Calculated properties

Formula  Case  Functional  Remark  ⁵³Cr isotropic hyperfine parameter a [MHz]  Chromium-53 anisotropic hyperfine coupling T (A∥ = a_iso + 2T) [MHz]
rutile (TiO₂)  Cr-on-Ti substitution (Cr_Ti), charge +1, spin 1/2, about C1 symmetry, nucleus: Cr with 6 O at 1.62 to 2.25 Å, part of the defect and with the most spin  HSE06 hybrid DFT  transition-metal guests' couplings missed their lab check; the orbital term is left out, and may be large  27.0  27.4